Computed values

According to DFT-r2SCAN, orthorhombic Pd6GeBi2 in Immm, No. 71 has an enthalpy of formation of -0.26 eV atom⁻¹. At the DFT-r2SCAN level, orthorhombic HfZrB3 in Cmcm, No. 63 shows an enthalpy of formation of -0.95 eV atom⁻¹. At the DFT-r2SCAN level, orthorhombic LaAg2Al in Pnma, No. 62 shows an enthalpy of formation of -0.33 eV atom⁻¹. According to r²SCAN+rVV10, monoclinic CsHgAsSe3 in P21/c, No. 14 has an enthalpy of formation of -0.61 eV atom⁻¹. According to DFT-r2SCAN, IrPtZn5 in P4/mmm has an enthalpy of formation of -0.28 eV atom⁻¹. According to DFT-r2SCAN, orthorhombic RbCaAsO4 in Cmcm, No. 63 has an enthalpy of formation of -2.23 eV atom⁻¹. At the DFT-r2SCAN level, monoclinic Pd2AgS in P21/c, No. 14 shows an enthalpy of formation of -0.20 eV atom⁻¹. At the r²SCAN+rVV10 level, rhombohedral InTi4Se8 in R-3m, No. 166 shows an enthalpy of formation of -1.21 eV atom⁻¹. At the DFT-r2SCAN level, monoclinic K(HF)(H2PO4) in P21/c, No. 14 shows an enthalpy of formation of -1.93 eV atom⁻¹. At the r²SCAN+rVV10 level, monoclinic Li3Pa2PuTe6 in C2/m, No. 12 shows an enthalpy of formation of -1.14 eV atom⁻¹. According to DFT-r2SCAN, monoclinic RbK2GeF8 in P2/m, No. 10 has an enthalpy of formation of -2.75 eV atom⁻¹. At the r²SCAN+rVV10 level, tetragonal BaU2Te5 in I4/mcm, No. 140 shows an enthalpy of formation of -1.29 eV atom⁻¹. At the r²SCAN+rVV10 level, monoclinic K2Li2NpTe4 in C2/m, No. 12 shows an enthalpy of formation of -1.25 eV atom⁻¹. According to r²SCAN+rVV10, monoclinic C11H16BNO4 in P21, No. 4 has an enthalpy of formation of -0.43 eV atom⁻¹. According to DFT-r2SCAN, orthorhombic Mo2CrSi in Ama2, No. 40 has an enthalpy of formation of -0.23 eV atom⁻¹. According to r²SCAN+rVV10, monoclinic C14H10Cl2N2 in P21/c, No. 14 has an enthalpy of formation of 0.03 eV atom⁻¹.